DFT results

[RPBE] atomic nitrogen on the ruthenium (0001) surface with all fcc hollow sites occupied by hydrogen, coverage 0.99 per nm², reacted: NH (with H from the surface, on Ru) (remark: not checked against measurements; other products may be lower): reactive adsorption energy from the gas (negative if exothermic) = -5.21 eV
[ωB97M-V//r²SCAN+rVV10] ClF₃ adsorbed on amorphous SiO₂ functionalized with Si-CH₃ groups at 4.1 per nm², coverage 0.69 per nm², reacted: split into FCl (unbound), CH3F (with CH3 from the surface, unbound) and F (on Si), 2 Cl-F bonds opened (remark: not checked against measurements; one small patch, and a learned potential made the glass; other products may be lower): reactive adsorption energy from the gas (negative if exothermic) = -6.47 eV
[ωB97M-V//r²SCAN+rVV10] AlMe2Cl adsorbed on bare Si(100), with buckled dimers (p(2×2)), coverage 0.85 per nm², reacted: split into AlCH3Cl (on Si) and CH3 (on Si), 1 Al-C bond opened (remark: the same calculation in r2SCAN+rVV10 missed its lab check; counts from the monomer, though the vapour can be largely dimers; other products may be lower): reactive adsorption energy from the gas (negative if exothermic) = -2.75 eV
[HSE06-D3//r²SCAN+rVV10] GaMe3 adsorbed on fluorinated wurtzite ZnO(10-10), with 11.9 F per nm², coverage 0.75 per nm², reacted: split into GaC2H6 (on F and O) and CH3 (on Zn), 1 Ga-C bond opened (remark: not checked against measurements; the surface is metastable, as it has a lower form; other products may be lower): reactive adsorption energy from the gas (negative if exothermic) = -1.46 eV
[ωB97M-V//r²SCAN+rVV10] Ta(NMe2)5 adsorbed on hydroxylated monoclinic HfO2(-111), with 2.3 terminal OH and 2.3 bridging OH per nm², coverage 0.76 per nm², reacted: TaC10H31N5 (with H from the surface, on Hf and O) (remark: not checked against measurements; other products may be lower): reactive adsorption energy from the gas (negative if exothermic) = -2.46 eV
[r²SCAN+rVV10] SnCl4 adsorbed on bare α-Al2O3(0001), coverage 0.73 per nm², reacted: split into SnCl3 (on Al and O) and Cl (on Al), 1 Sn-Cl bond opened (remark: not checked against measurements; other products may be lower): reactive adsorption energy from the gas (negative if exothermic) = -4.16 eV